β-Si3N4(0001) with 6.0 Cl and 6.0 NH per nm², etch step (*N)2SiCl2 + HF(g) → (*N)SiCl2F + *NH (HF breaking the Si-N back bond; once the site has reacted with 1 HCl; the site also has a dative bond to *NH2), 1.50 nm² cell by r2SCAN+rVV10 (remark: charges from the smooth valence density) => total Bader charge of the atoms that came from the gas (at the transition state) -0.17 e